water-only wet etch step on an oxidized Ti nitride surface (cluster Ti(OH)3-NHTi(OH)3, Ti-N bond hydrolyzed), hydrolysis pathway, in pure water, 3 extra water molecules treated explicitly / PBE0-D3(BJ)/SMD//B3LYP-D4 (remark: this method missed its lab check; the change with temperature is unreliable; the metal has fewer neighbors than in many solids, so may react far more easily than its film; the metal may hold too few waters; ωB97M-V's barriers on metals are below measured ones; forms with a further bridge, which can be much lower, were left out) / decadic logarithm of the Eyring–Polanyi rate per bond in s⁻¹ at 80 °C in neat water: 9.8 / decadic logarithm of the Eyring–Polanyi rate per bond in s⁻¹ at 160 °C in neat water: 9.6
reactant complex of the gas-phase oxidative addition Ru(Me-amd)2(CO) + Si2H6 → Ru(Me-amd)2(SiH3)2(CO), singlet; Me-amd: N,N'-dimethylacetamidinate / ωB97X-D3(BJ) / scissile Si–Si bond distance: 2.33 angstrom / Mayer BO for the Si-Si bond that undergoes cleavage: 0.94 / ruthenium–silicon distance of the shorter bond formed during the reaction: 2.43 angstrom / Ru–Si bond order (Mayer) for the shorter of the bonds formed in the reaction: 0.65 / Ru···Si separation for the longer bond made in the reaction: 3.91 angstrom / Mayer BO of the longer Ru-Si bond created by the reaction: 0.00
a-GaZnO (Ga:Zn = 2:1), Ga atom (bonded to 4 O; 3.06 Å from the defect) at interstitial H (charge -1; as H on metal; nearest metals Ga at 1.7 Å, Ga at 1.8 Å, Zn at 2.7 Å, Zn at 3.0 Å and Ga at 3.1 Å) / r2SCAN meta-GGA (remark: such values missed their lab check; a learned potential made the glass; usually not the lowest form at this charge) / NQCC C_Q for Ga-71: 6.7 MHz / asymmetry ηQ of the quadrupole coupling tensor: 0.53
4H-carborundum, Be replacing Si complexed with vanadium replacing Si, 4H polytype, charge -1, on the Si site with 4 C at 1.88 to 1.89 Å and the Si site with 4 C at 1.89 to 1.90 Å, atom: C with 1 V at 1.83 Å, 2 Si at 1.85 to 1.86 Å and 1 Be at 2.05 Å, 1.8 Å from the defect / PBEsol ΔSCF on r2SCAN geometries (remark: such values missed their lab check) / C 1s core-level shift relative to the same site in the perfect crystal: -0.88 eV / C 1s binding energy minus its site-averaged value in the defect-free lattice: -0.90 eV
amorphous In-Ga oxide (In:Ga = 1:1), O atom (bonded to 2 In and 2 Ga; 3.74 Å from the defect) at an O vacancy (charge 0; the missing O was bonded to 3 In and 1 Ga; nearest metals Ga at 1.6 Å, In at 2.1 Å, In at 2.6 Å, In at 2.6 Å and Ga at 3.6 Å) / HSE06 on r2SCAN geometries (remark: such values missed their lab check; a learned potential made the glass) / ¹⁷O quadrupole coupling constant (C_Q): 2.42 MHz
Mn at the coincidence interface of Mo(110) with Ru(0001), most stable site, one solute atom per 1.05 nm², matched at 15:16 surface cells, rotated by 24.7°, Ru strained by 3% and 0.9% / r2SCAN meta-GGA (remark: an idealized interface, with no sites tried inside the Ru) / nearest Ru neighbor distance of the Mn solute: 2.47 angstrom / nearest Mo neighbor distance of the Mn solute: 2.64 angstrom / atoms-in-molecules (AIM) charge of the Mn solute atom: 0.32 e / Hirshfeld magnetic moment of the manganese solute: 3.38 Bohr magnetons / Voronoi volume VV of solute Mn: 15.9 Å³
amorphous 1:4:1 indium-gallium-zinc oxide, O atom (bonded to 1 In and 2 Ga; 3.86 Å from the defect) at interstitial H (charge +1; as a hydroxyl; nearest metals Ga at 2.4 Å, Ga at 2.4 Å, Ga at 2.7 Å, In at 3.1 Å and Ga at 3.1 Å) / LAK on r2SCAN geometries (remark: such values missed their lab check; a learned potential made the glass) / ¹⁷O quadrupole coupling constant (C_Q): 4.65 MHz
near-interface hydrogen interstitial in SiO2/4H-SiC(11-20), 0.1 Å into the amorphous SiO2 from interface 1, bonded to 1 C at charge +1, bonded to 2 Si at charge -1, Fermi level at the VBM of 4H-SiC, against H2 molecules / r2SCAN meta-GGA (remark: one site in one model; not checked against measurements) / formation energy for a defect charge of +1: 0.09 eV / formation energy for a defect charge of 0: 1.55 eV
cubic aluminium (Fm-3m), Ti-H pair (Ti on Al's site and interstitial H), 108-atom host supercell / PBEsol on rescaled r2SCAN geometries (remark: not checked against measurements; only an order of magnitude, with no vibrational entropy) / base-10 logarithm of the mass-action constant for pair formation at 100 °C (dilute solution, concentrations per host atom): 5.3
rutile TiO2 with 1 Zn substituting for Ti and 1 Zn interstitial per 16 formula units, lowest-energy config. found, zero-stress cell, s.g. Cm, ideal-rutile axes a ≤ b, monodomain, const. strain, 0 K / GGA-PBEsol (remark: the same calculation in r2SCAN+rVV10 missed its lab check; the rutile cell can't hold a distortion that may lower it; undoped rutile TiO2 comes out much too soft) / smallest principal value of the zero-frequency dielectric tensor: 81.1 / intermediate principal static dielectric constant: 167 / maximum principal static relative permittivity: 189
gaseous Ir(CO)(PF3), name: carbonyl(trifluorophosphine)iridium / binary-encounter-Bethe (BEB) theory on G0W0 levels//ωB97X-D3(BJ) (remark: not checked against measurements) / maximum of the total ionization cross section σ_ion(E) for electron collisions: 16.1 Å² / position of the maximum in the electron ionisation cross-section: 86 eV
monoclinic hafnium dioxide, In_Hf–Si_Hf center, charge 0, spin 1/2, about C1 symmetry, nucleus: In with 6 O at 2.09 to 2.32 Å, part of the defect, 2.95 Å from the atom with the most spin / HSE06 hybrid DFT (remark: a lower, rearranged state exists) / ¹¹⁵In nuclear quadrupole coupling constant: 277 MHz / asymmetry of the EFG tensor: 0.47 / N↑ − N↓ in the atom's Voronoi cell: 0.002 electrons / atomic d spin population ρd (PAW sphere): 0.001 electrons
wurtzite AlN (P63mc), Ge on Al's site next to Si on Al's site, charge -2, atom: Ge with 3 N at 2.10 to 2.51 Å and 2 Al at 2.68 Å, part of the defect / PBEsol ΔSCF on r2SCAN geometries (remark: such values missed their lab check) / Ge 2p core-level shift with respect to Ge_Al in the +1 charge state: -4.43 eV
gaseous BMe2(NH2), name: aminodimethylborane / binary-encounter-Bethe (BEB) theory on G0W0 levels//ωB97X-D3(BJ) (remark: this method missed its lab check) / maximum of the total ionization cross section σ_ion(E) for electron collisions: 11.2 Å²
the gas-phase abstraction Pt(MeCp)(CH3)3 + Br → Pt(cyclo[C(CH2)CHCHCHCH])(CH3)3 + HBr / transition-state theory with Eckart tunneling on ωB97M-V//ωB97X-D3(BJ) (remark: not checked against measurements) / log10 of the per-collision reaction probability at 100 °C in the high-pressure limit: -6.2 / log10 of the per-collision reaction probability at 200 °C in the high-pressure limit: -5.5 / log10 of the per-collision reaction probability at 300 °C in the high-pressure limit: -5.1 / log10 of the per-collision reaction probability at 400 °C in the high-pressure limit: -4.8
aqueous Si-Si cleavage reaction between HF and the Si(OH)3-SiF3 cluster model of silicon, explicit solvation by 3 further H2O, 1 mol dm⁻³ etchant, by an associative mechanism / PBE0-D3(BJ)/SMD//B3LYP-D4 (remark: this method missed its lab check) / ΔG‡(25 °C, largest rise from reactants or any earlier minimum): 43.6 kJ/mol / log10(k_Eyring/s⁻¹) per bond at 25 °C with 1 mol/L etchant: 5.2
α-Ga2O3:Ti (R-3c) with Ti_Ga on 3.12% of Ga sites, 1.3×10²¹ cm⁻³, q = 0 dopants in a periodic supercell, undoped-host r2SCAN lattice parameters, 1 site symmetry, scalar-relativistic / LAK on r2SCAN geometries (remark: not checked against measurements; another form is close in energy, and other methods may prefer it) / M_tot per dopant: 0.96 Bohr magnetons / magnetic moment of the titanium atom: 0.84 Bohr magnetons / magnetic moment on the atoms neighboring Ti: -0.01 Bohr magnetons
a free-standing (001) film of 8 cation layers cut from polar orthorhombic (Pca21) Hf0.5Zr0.5O2, polar axis c, Hf and Zr in alternate planes, with 1 × (F⁻ added on the positive face and O replaced by F on the negative face) per 26 Å² cell / one-shot HSE06 on r2SCAN+rVV10 orbitals and geometries (remark: not checked against measurements; rough, as the bare film leaves this phase) / reaction energy per pair of surface charges added to the bare film, consuming HF and releasing H2O (negative = favorable): -0.887 eV
amorphous SiO2 surface bearing 4.1 OH groups per nm², reaction O-H* + O-Cu(acac)* → (O)2Cu* + Hacac (later ligand exchange; following O-H* + Cu(acac)2 → O-Cu(acac)* + Hacac; the grafted Cu is bonded to one O and one OH of the surface), 1.45 nm² simulation cell / r2SCAN+rVV10 (remark: one patch of a glass that a learned potential made) / zero-point correction to the activation barrier: -0.09 eV
heavily doped SiGe (F-43m) with 3.12% substitution of Si by Be ([Be] = 7.3×10²⁰ cm⁻³), periodically doped ordered alloy, neutral impurities, r2SCAN cell parameters from before doping / r2SCAN meta-GGA (remark: not checked against measurements) / Δ(EV − EF) due to SOC for the undoped host with rigid bands at the same hole concentration p: 0.056 eV
the reaction NiCl2* → NiCl* + Cl* on Ni-terminated δ-Ni2Si(100) (axes b < a < c) precovered with 11.5 H per nm², 1.05 nm² cell / optB88-vdW//rev-vdW-DF2 (remark: the same calculation in rev-vdW-DF2 missed its lab check on clean surfaces' barriers) / activation energy (Ea) relative to the adsorbed reactant state: 0.31 eV / transition-state energy relative to the gas-phase reactant: -2.24 eV / difference in gas-referenced transition-state energy between the covered and clean surfaces (covered − clean): 1.30 eV
rutile stannic oxide, Cr_Sn defect, charge +2, spin 1, about C2v symmetry, nucleus: Cr with 6 O at 1.67 to 2.26 Å, part of the defect and with the most spin / HSE06 hybrid DFT (remark: transition-metal guests' couplings missed their lab check; the orbital term is left out, and may be large) / Fermi contact hyperfine coupling of ⁵³Cr: 13.9 MHz / chromium-53 anisotropic hyperfine coupling T (A∥ = a_iso + 2T): 13.5 MHz
dissociation of adsorbed CH3C(O)CHC(CH2)O to adsorbed CH2C(O)CHC(CH2)O and H on Sc/Si-terminated ScSi(010) (unit cell with c < a < b) / harmonic transition-state theory on r2SCAN+rVV10//rev-vdW-DF2 (remark: the same calculation in rev-vdW-DF2 missed its lab check on barriers) / 200 °C forward rate constant, log10(k/s⁻¹): 5.1 / 300 °C forward rate constant, log10(k/s⁻¹): 6.4 / 400 °C forward rate constant, log10(k/s⁻¹): 7.3 / log10 of the backward rate constant in site⁻¹ s⁻¹ at 300 °C and unit coverages: 5.0
pristine (111) facet of Pt, ordered monolayer of the phosphonic acid C7H9O3P (R-PO(OH)2 → RPO3H* + ½ H2, R = benzyl), coverage 5 molecules nm⁻², 2 per surface cell / BEEF-vdW on rev-vdW-DF2 geometries (remark: not checked against measurements) / average reaction energy per adsorbate (uncoated surface and gas as reference, negative = favourable): -0.11 eV / work function of the unfunctionalized surface: 5.91 eV